Computed values

| Formula | Symmetry | Method | Bulk modulus B$_0$ [GPa] |
|---|---|---|---|
| Sc$_2$Zr$_3$C$_4$ | C2/m | DFT-r2SCAN | 157 |
| Bi$_2$Se | P$\bar{3}$m1 | r²SCAN+rVV10 | 37 |
| Y2ZrTe4 | C2/m | r²SCAN+rVV10 | 50 |
| TaWTeSe3 | Pm | r²SCAN+rVV10 | 46 |